Formula & Space group & Case & Functional & n-type Seebeck coefficient S (n = 10²¹ cm⁻³, T = 600 K, τ⁻¹ ∝ DOS) [uV/K] & Thermoelectric power for 10²¹ holes/cm³ at 600 K assuming a relaxation time inversely proportional to the density of states [uV/K] \\
\hline
Cl₆PdTl₂ & Fm3̄m, #225 & temperature: 600, doping: 21 & scattering in proportion to the density of states in r2SCAN with spin-orbit coupling & -26 & 256 \\
NbTe₄Tl₃ & I4̄3m, #217 & temperature: 600, doping: 21 & scattering in proportion to the density of states in r2SCAN with spin-orbit coupling & -69 & 71 \\